Simulation summary

When Ni4Pd (No. 12) is calculated with DFT-PBEsol, the net magnetization is 0.57 μB/atom.